Computed values

orthorhombic V3BO (Cmcm), (130) surface plane by r²SCAN → work function 3.97 eV
monoclinic AlZr3N5 (C2/m) by r²SCAN → ρ 5.36 g/cm3, signed distance to the hull of all other phases (positive above) 36 meV per atom, atomisation energy per atom 6.69 eV/atom
trigonal SnMo3SiN5 (P-3) by r2SCAN+rVV10 → ρ 6.45 g/cm3, signed distance to the hull of all other phases (positive above) 45 meV per atom, atomisation energy per atom 5.75 eV/atom, DOS at the Fermi level 0.12 per eV per atom
rhombohedral Co7H (R-3m) by PBEsol → ΔEf 0.00 eV/atom
triclinic ZrAs2Se5 (P-1) by r2SCAN+rVV10 → ρ 5.03 g/cm3, signed distance to the hull of all other phases (positive above) 17 meV per atom
tetragonal HfGeAs2 (P4/nmm) by r2SCAN+rVV10 → ρ 8.52 g/cm3, atomisation energy per atom 4.75 eV/atom, DOS at the Fermi level 0.216 per eV per atom
monoclinic Y3NiHfN5 (Cm) by r²SCAN → cell volume per atom 12.7 A^3/atom
rhombohedral Ti7Ru6Os3Sb4 (R3m) by r²SCAN → modulus of rigidity (G) 105 GPa, Young's modulus (Y) 270 GPa
Ag2WO4 (P1) by HSE06 → ΔEf -1.24 eV/atom [experimental value: Ag2WO4 (phase not stated): formation enthalpy = -221.2 kcal/mol, or -1.37 eV/atom (298 K)]
triclinic La3MoO6 (P1) by r²SCAN → cell volume per atom 16.8 A^3/atom
rhombohedral NaCuNi3O8 (R-3m) by r2SCAN+U → modulus of rigidity (G) 41 GPa, Young's modulus (Y) 102 GPa
NiSiBO4 (I-4) by r2SCAN+U → ρ 3.89 g/cm3, signed distance to the hull of all other phases (positive above) 245 meV per atom